DFT results

tetragonal Al2 Fe1 Mn1(100) [I-4m2] (film thickness 5.4 Å) was studied in TASK, where its work function equals 4.22 eV.
Within GAM, the (100) surface of MoPt4 [I4/m] (12.4 Å film) is found to have a work function of 5.03 eV.
The (100) surface of La2AlSi [P21/m] (11.7 Å film) was studied in PBEsol, where its work function equals 3.55 eV.
Within LDA, cubic Mn1 Ta2 W1(110) [Fm-3m] (film thickness 8.8 Å) is found to have a work function of 4.55 eV.
Within r²SCAN, rhombohedral Ag4 Cu1(0001) [R-3m] (film thickness 11.4 Å) is found to have a work function of 4.52 eV.
tetragonal Co2 Fe1 Ni2 Pt5(110) [P4/mmm] (film thickness 5.7 Å) was studied in PBEsol, where its work function equals 5.29 eV.
TiNiSi-type YPdAl(001) (film thickness 7.7 Å) was studied in HSE03, where its work function equals 3.22 eV.
orthorhombic ordered Hf0.5Ti0.5NiSi(100) [Pmn2_1] (film thickness 7.4 Å) was studied in PBEsol, where its work function equals 4.43 eV.
tetragonal Ca1 Ir1 Ni1 P2(100) [I-4m2] (film thickness 3.9 Å) was studied in r2SCAN+rVV10, where its work function equals 3.91 eV.
The (11-20) surface of Ti3InS6 [R-3] (8.7 Å film) was studied in HSE06 (remark: doubtful), where its work function equals 4.95 eV.
tetragonal Ir4 Sc1 Y3(110) [P4/mmm] (film thickness 9.3 Å) was studied in HSE06, where its work function equals 3.76 eV.
Within HSE06, trigonal Ir2 Sn2 Zn1(10-10) [P-3m1] (film thickness 11.3 Å) (remark: doubtful) is found to have a work function of 4.62 eV.
orthorhombic Sn1 Ta5(010) [Cmmm] (film thickness 13.7 Å) was studied in MS-B86bl, where its work function equals 4.83 eV.
tetragonal Ge1 Mg1 Y1(001) [I4/mmm] (film thickness 22.7 Å) was studied in AM05, where its work function equals 2.45 eV.
Within PBEsol, tetragonal Ag1 Co1 Hf4(110) [P4/mmm] (film thickness 8.9 Å) is found to have a work function of 3.90 eV.
An I-on-Se substitution (site 1 of 8) in a sheet of ordered Hf0.5Ti0.5TaSe4 (1/32 substitution) was studied in r²SCAN (remark: doubtful), where its work function equals 5.22 eV.